| formula | system | theory | remark | result |
|---|---|---|---|---|
| gaseous GeCl3(NC4H8) | name: trichloro(pyrrolidino)germane | r2SCAN-D4//ωB97X-D3(BJ) | not checked against measurements | VIE 8.78 eV; adiabatic ionisation potential (AIP) 7.91 eV; electron affinity (adiabatic) 1.54 eV; E(neutral) − E(anion) at the anion's equilibrium geometry 3.12 eV |
| gaseous TaO(NH2)3 | name: triamidooxotantalum | B2GP-PLYP-D3(BJ)//ωB97X-D3(BJ) | not checked against measurements; spin-contaminated | VIE 9.00 eV |
| gaseous CH3I | name: iodomethane | PBE0-D3(BJ)//ωB97X-D3(BJ) | - | VIE 9.39 eV; adiabatic ionisation potential (AIP) 9.31 eV |
| gaseous ScCl3(AsH3) | name: (arsine)trichloroscandium | ωB97M-V//ωB97X-D3(BJ) | not checked against measurements | VIE 11.10 eV; adiabatic ionisation potential (AIP) 9.90 eV; vertical electron affinity EA_v 0.49 eV; electron affinity (adiabatic) 1.23 eV; E(neutral) − E(anion) at the anion's equilibrium geometry 1.75 eV |
| gaseous InF2Br | name: bromodifluoroindium | B2GP-PLYP-D3(BJ)//ωB97X-D3(BJ) | not checked against measurements | VIE 11.68 eV; adiabatic ionisation potential (AIP) 11.00 eV; vertical electron affinity EA_v 1.35 eV; electron affinity (adiabatic) 2.44 eV; E(neutral) − E(anion) at the anion's equilibrium geometry 3.47 eV |
| gaseous Si(NH2)(NMe2) | name: amido(dimethylamido)silicon | PBE0-D3(BJ)//ωB97X-D3(BJ) | not checked against measurements | VIE 8.31 eV; adiabatic ionisation potential (AIP) 7.76 eV |
| gaseous TaHF | name: fluorohydridotantalum | ωB97M-V//ωB97X-D3(BJ) | not checked against measurements; a ground state's spin is unsure | VIE 7.84 eV; adiabatic ionisation potential (AIP) 7.51 eV; vertical electron affinity EA_v 1.09 eV; electron affinity (adiabatic) 1.17 eV |
| gaseous RuClBr3 | name: tribromochlororuthenium | B2GP-PLYP-D3(BJ)//ωB97X-D3(BJ) | not checked against measurements | VIE 8.80 eV; adiabatic ionisation potential (AIP) 8.81 eV |